{"formula": "Ag2CdGeTe3Se", "sg": "Cm", "case": "nitrogen interstitial defect", "xc": "r2SCAN+rVV10, against HSE06's band edges", "EA − EV [eV]": 0.62, "trap depth of the deepest defect level, relative to the nearest band edge [eV]": 0.01}
{"formula": "BiSbTe3", "sg": "R3m", "case": "oxygen interstitial defect", "xc": "r2SCAN+rVV10, against HSE06's band edges", "EA − EV [eV]": 0.14, "trap depth of the deepest defect level, relative to the nearest band edge [eV]": 0.14}